Simulation summary

Compound; Space group; System; Method; Remark; Result
NaOH; Pbcm; -0.75% biaxial strain in the (010) plane; DFT-LDA; doubtful: it relaxed to a cell whose proportions differ from the given one's by over 8%; conduction-band effective mass 0.43 m_e
Y₂GeSiO₇; Cm; -0.75% biaxial strain in the (010) plane; MACE-MPA-0 (machine-learned potential); -; V/N 14 Å³/atom
Na₂TiWO₆; R3; -1% uniaxial strain along [11-20]; DFT (PBE); -; V/N 12 Å³/atom
Ca₂SnZrO₆; Fm3̄m; -; DFT (PBE); -; softest optical mode frequency at q = 0 (negative if unstable) -225.3 1/cm
trigonal GeSb₂Te₄; -; -; rVV10; -; "Voigt–Reuss–Hill shear modulus 22.81 GPa; Young's modulus (Voigt–Reuss–Hill average) 56.49 GPa; C11 76.36 GPa; C12 18.33 GPa; C13 23.88 GPa"
Fe2PtNi9; Cmmm; -; DFT (PBEsol); -; total magnetic moment per atom 1.0 μ_B/atom
PdO2; Fm-3m; -; DFT (PBE); -; "DOS near E_F (about ±0.2 eV) 0.617 states/eV per atom; ⟨v_F⟩ 3.926 10⁵ m/s; E − E_rutile 257.5 meV/atom"
HfSi₂O₆; C222; -; DFT-LDA; -; theoretical bandgap energy 4.7 eV
In2Ga2SeTe3; Fmm2; -; SCAN; doubtful: it includes the strain energy of another functional's geometry; E_f -0.3 eV atom⁻¹
Ge₇Si; Cm; -; GFN1-xTB (tight binding); -; theoretical bandgap energy 0.2 eV
RuNi2Pb; Fm-3m; -; MS2; -; E_f 0.4 eV atom⁻¹
Hf₂NbTiO₈; P4̄2m; +1.6% uniaxial strain along [001], other dimensions held; MACE-MPA-0 (machine-learned potential); -; "energy relative to the unstrained structure 3.686 meV/atom; σ_uniaxial (tensile > 0) 6.712 GPa"
2H delafossite CuInO₂; -; +1.2% biaxial strain in the (0001) plane; DFT (PBE); -; softest optical mode frequency at q = 0 (negative if unstable) 37.40 1/cm
CaSnHf₂O₆; Amm2; -; r2SCAN meta-GGA; -; directional harmonic mean hole mass ⟨1/m_h*⟩⁻¹ 0.772 m_e
CSi2O6; C2; -; DFT (PBE); -; V/N 11 Å³/atom
Zr₂N₂ClBr; Pmm2; -; PBE+D3(BJ); doubtful; conduction-band effective mass 0.49 m_e
Al₂TeSe; R3m; -; PET-OMat-S+D3(BJ) (machine-learned potential); -; softest optical mode frequency at q = 0 (negative if unstable) 40.56 1/cm
MgCdS₂; R3m; -2% biaxial strain in the (0001) plane; DFT (PBE); -; conduction-band effective mass 0.20 m_e
MgCd₃Sn₂O₆; P3m1; -; DFT (PBEsol); -; V/N 16 Å³/atom
orthorhombic perovskite BaPbO₃; -; +2.4% biaxial strain in the (001) plane; DFT (PBEsol); -; "energy relative to the unstrained structure 9.668 meV/atom; ⟨σ_∥⟩ (tension positive) 3.908 GPa"
Zr2Sn2Te3Se5; -; sheet, on the lattice of Zr2Ti2Te3Se5; DFT (PBE); -; "mean nearest-neighbour (NN) spacing 2.712 angstrom; distance between the outermost atomic planes 3.946 angstrom; avg. NN distance at the Sn site (6 neighbors) 2.793 angstrom"
SnSe2; -; sheet; HSEsol; -; theoretical E_g^dir 1.818 eV
Zr3Ti4N7; Immm; -2% biaxial strain in the (100) plane; PET-OMat-S (machine-learned potential); -; V/N 11 Å³/atom
MgCd4Se5; I-4m2; +2% uniaxial strain along [110]; DFT (PBEsol); -; "lattice constant a 4.320 angstrom; c-axis lattice parameter 29.90 angstrom; crystal density 5.174 g/cm3; mean nearest-neighbour (NN) spacing 2.620 angstrom; minimum distance from Cd to its nearest neighbors 2.639 angstrom; longest Cd bond length in the first coordination shell 2.642 angstrom"